GGA-PBEsol predicts that a neutral O interstitial in Ba2CaAu (space group R3m) (28-atom cell) has an electronic density of states near the Fermi level (within about 0.4 eV) of 1.019 states/eV per atom. BEEF-vdW predicts that Fᵢ[0] in SnAgF₆ (space group P1̄) (simulation box of 32 atoms) has an electronic density of states near the Fermi level (within about 0.4 eV) of 0.411 states/eV per atom. TM predicts that Ti₃Zr₃Ge₂P (space group P6̄2m) has an electronic density of states near the Fermi level (within about 0.4 eV) of 0.480 states/eV per atom. r²SCAN predicts that Zr₄O (space group Pm3̄m) has an electronic density of states near the Fermi level (within about 0.4 eV) of 0.757 states/eV per atom. r2SCAN+D3(BJ) gives Sb_Sn (site 2 of 2) in Sn₃Ti₂Se₁₀ (space group P1̄) (1 in every 6 substituted) an electronic density of states near the Fermi level (within about 0.4 eV) of 0.268 states/eV per atom. DFT-LDA predicts that Pb_In in SnIn (space group P6̄m2) (1 in every 18 substituted) (remark: doubtful) has an electronic density of states near the Fermi level (within about 0.4 eV) of 0.500 states/eV per atom. DFT-LDA predicts that Si_C (next to 3 Nb and 2 Ta) in NbTaC₂ (space group P6̄m2) (1 in every 16 substituted) (remark: doubtful) has an electronic density of states near the Fermi level (within about 0.4 eV) of 0.392 states/eV per atom. GGA-PBEsol predicts that Zr_Nb in A15 niobium stannide (1 in every 24 substituted) (remark: doubtful: the cells may differ in a second way, such as a distortion that only some of them made, so their differences needn't come from the stated change) has an electronic density of states near the Fermi level (within about 0.4 eV) of 1.164 states/eV per atom. r2SCAN+SOC gives As_P in a sheet of AgP₂F₁₂ (1 in every 6 substituted) (remark: doubtful: the average over energy may be far from the value at the Fermi level itself, and can even change the other way) an electronic density of states near the Fermi level (within about 0.4 eV) of 0.193 states/eV per atom. GGA-PBEsol gives SrMgAlSi3 (space group P3m1) an electronic density of states near the Fermi level (within about 0.4 eV) of 0.382 states/eV per atom and a mixing energy relative to SrMgSi₄ and SrMgAl₄ in the P6/mmm structure of -39.80 meV/atom. HISS gives Ni_Pd in MnP-type palladium monosilicide (1 in every 16 substituted) an electronic density of states near the Fermi level (within about 0.4 eV) of 0.213 states/eV per atom. r²SCAN predicts that V_Pu[0] in plutonium dihydride (space group Fm3̄m) (simulation box of 24 atoms) (remark: not the ground state) has an electronic density of states near the Fermi level (within about 0.4 eV) of 0.623 states/eV per atom, a spin polarisation near the Fermi level of 70.42 %, a net spin magnetization integrated over the cell of 38.51 μ_B and a maximum local spin moment of 4.529 μ_B.